DFT results

At the r2SCAN level, the (100) surface plane of Nb2Mo3 (space group C2/m) (19.4 Å thick film) shows a computed energy gap of 0.00 eV.
At the PBEsol level, chalcopyrite CdSiAs2 (space group I-42d) shows a computed energy gap of 0.32 eV. In experiments on it, the band gap is 1.52 eV (chalcopyrite, 300 K, direct, undoped).